Mg2In3Ga2 (space group P-1); DFT (r2SCAN); electrons per atom (filled shells, In 5s): 1.2; band centre from the Fermi level (filled shells, In 5s): -5.38 eV; electrons per atom (filled shells, In 5p): 2.2; band centre from the Fermi level (filled shells, In 5p): -3.38 eV; electrons per atom (filled shells, Ga 4s): 1.3; band centre from the Fermi level (filled shells, Ga 4s): -6.45 eV